First-principles data

Formula & Symmetry & System & Theory & Result \\
\hline
ZnMoN$_2$ & P6$_3$/mmc, no. 194 & - & SOGGA11 & cell volume per atom 10 A^3/atom \\
WRuCu$_2$ & I4/mmm, no. 139 & - & DFT (PBEsol) & room-temperature resistivity 18 μΩ cm \\
Cu2SnSiO6 & Pmm2 & on the lattice of Cu2SnGeO6 & HSE06+D3(BJ) & net spin moment 0.2 μB/atom \\
CGe$_2$Si$_5$ & I-42m, no. 121 & +2.25% shear strain between [110] and [001] & GFN1-xTB (tight binding) & calculated smallest direct gap 0.550 eV \\
Mg$_6$PtAg & I4/mmm, no. 139 & - & BLYP & cell volume per atom 20 A^3/atom \\
In$_2$Te & Cmcm, no. 63 & -1% biaxial strain in the (100) plane & DFT (PBEsol) & frequency of the lowest Γ-point optical mode (negative values denote imaginary frequencies) 18.88 1/cm \\
Au$_2$InAl$_3$ & P-4m2, no. 115 & - & SOGGA & cell volume per atom 19 A^3/atom \\
MgHg$_4$Se$_2$Te$_3$ & R3m, no. 160 & on the lattice of CdHg4Se2Te3 & r2SCAN meta-GGA & frequency of the lowest Γ-point optical mode (negative values denote imaginary frequencies) 15.54 1/cm \\
KSc$_2$NbO$_6$ & C2/m, no. 12 & - & r2SCAN meta-GGA & frequency of the lowest Γ-point optical mode (negative values denote imaginary frequencies) -115.8 1/cm; orientationally averaged electronic relative permittivity ε$_r$,∞ 4.271; n$_{avg}$ (long-wavelength limit, mean over directions) 2.067 \\
molybdenum dioxide & P4$_2$/mnm, no. 136 & on the lattice of VO2 & r2SCAN meta-GGA & average DOS within approximately ±0.2 eV of the Fermi level 0.529 states/eV per atom \\
Ti$_3$GaB & Pm-3m, no. 221 & - & PBEsol+DMFT & highest long-lived on-site d-electron moment in the paramagnetic (PM) phase 0.121 Bohr magnetons; largest instantaneous d-shell moment m$_{inst}$ 1.599 Bohr magnetons; mass enhancement m*/m 1.190 \\
BaSrCa2Li & P4/mmm & - & r2SCAN meta-GGA & E$_{form}$ 0.1 eV/atom \\